{"formula": "oxovanadium(V) phosphate (VO(PO4))", "sg": "P4/n", "xc": "r2SCAN+rVV10", "formation energy from the elements [eV atom⁻¹]": -2.5, "experiment": "VO(PO4) (phase not stated): formation enthalpy = -1658.5 kJ/mol (298 K)"}
{"formula": "TaHf", "sg": "Pm-3m", "xc": "PBE", "formation energy from the elements [eV atom⁻¹]": 0.2}